Calculated properties

According to LAK, Co₂Fe₂N [P4/mmm, no. 123] (pressure: 10 GPa) has a density of states within about 0.2 eV of the Fermi energy of 0.533 states/eV per atom, an electron spin polarization in an energy window around E_F of -73.49 % and a highest spin magnetic moment among all atomic sites of 2.839 μB. At the PBE level, TiScLa₂O₆ [P4/mmm, no. 123] shows a density of states within about 0.2 eV of the Fermi energy of 0.411 states/eV per atom. According to LDA, Sb₂AsPF [C2/m, no. 12] has a density of states within about 0.2 eV of the Fermi energy of 0.190 states/eV per atom. According to r²SCAN, Ta₃Hf₂C₅ [R3̄m, no. 166] (pressure: 1.5 GPa) has a density of states within about 0.2 eV of the Fermi energy of 0.238 states/eV per atom. At the PBEsol level, L12 Pt3Sn [Pm-3m] (at 6 GPa) shows a density of states within about 0.2 eV of the Fermi energy of 0.296 states/eV per atom and a mean Fermi speed of 3.080 10⁵ m/s. According to revPBE, MnPdCoFe [Pmmm, no. 47] has a density of states within about 0.2 eV of the Fermi energy of 1.544 states/eV per atom, a mean Fermi speed of 2.588 10⁵ m/s, an electron spin polarization in an energy window around E_F of 1.04 % and a highest spin magnetic moment among all atomic sites of 2.561 μB. At the r²SCAN level, Ir₃LaGe₂ [P6/mmm, no. 191] (uniaxial strain ∥ [11̄00]: -1.5%) shows a density of states within about 0.2 eV of the Fermi energy of 0.322 states/eV per atom, an energy difference ΔE with respect to the unstrained lattice of 3.490 meV/atom and a uniaxial stress σ (positive in tension) of -4.296 GPa. At the optB86b-vdW level, Al₆CuRu₂ [C2/m, no. 12] shows a density of states within about 0.2 eV of the Fermi energy of 0.218 states/eV per atom.